Compound; Symmetry; Method; Remark; Bulk modulus divided by modulus of rigidity; Longitudinal speed of sound [km/s]; Transverse speed of sound [km/s]; Average sound velocity [km/s]; Debye temperature [K]; Minimum lattice thermal conductivity κ_min [W/mK]
Al3Cu2NiZr2Hf; Amm2, no. 38; r2SCAN meta-GGA; metallic, and in good metals electrons carry most of the heat; 1.76; 5.86; 3.33; 3.70; 436; 1.1
In5YLa4; P4/mmm, no. 123; r2SCAN meta-GGA; metallic, and in good metals electrons carry most of the heat; 2.32; 3.53; 1.84; 2.06; 197; 0.42
AlY2Sb; Amm2, no. 38; r²SCAN+rVV10; metallic, and in good metals electrons carry most of the heat; 1.59; 5.08; 2.97; 3.30; 333; 0.71
NbSr3LiO6; R-3c, no. 167; r2SCAN meta-GGA; -; 1.94; 5.90; 3.26; 3.63; 448; 1.2
C11H15BF2; P-1, no. 2; r²SCAN+rVV10; -; 2.29; 3.82; 2.01; 2.24; 332; 1.1
Ca3Al2N4; C2/c; r2SCAN meta-GGA; -; 1.59; 8.32; 4.86; 5.39; 678; 1.8
Pt5Cr; Cmmm, no. 65; r2SCAN meta-GGA; metallic, and in good metals electrons carry most of the heat; 3.06; 4.30; 2.05; 2.31; 279; 0.77
Ba2SrP2O8; R-3m, no. 166; r2SCAN meta-GGA; -; 2.13; 5.22; 2.80; 3.13; 385; 1.0